r2SCAN+rVV10 predicts that a neutral In atom on Si's site in clean strained-Si (001) surface (2×1, −3.0% in-plane strain) (2.22 nm² simulation cell) (remark: includes a rearrangement of the surface) has a mean indium–host bond length in the fourth atomic layer under a dimer row of 2.58 Å.